Task: estimate the DFT-r2SCAN result for sulfur at the Σ5 (210)[001] symmetric tilt grain boundary in fcc iridium (one solute atom per 0.83 nm²) (remark: not checked against measurements; the fracture surfaces are metastable).
Answer: free-surface segregation energy, ΔE_seg^FS, relative to substitutional solute in bulk Ir, with the solute where cleavage leaves it (negative = segregation favored) -4.70 eV

Q: What does DFT-r2SCAN give for Cu at the coincidence interface of Ir(111) with N-terminated TiN(111) (one solute atom per 1.02 nm², matched at 16:13 surface cells, rotated by 13.9°, TiN strained by 0.8% and 0.8%) (remark: not checked against measurements; an idealized interface, with no sites tried inside the TiN)?
A: The free-surface segregation energy of a solute from a substitutional site in bulk Ir to the TiN fracture surface (negative if bound) is -0.37 eV.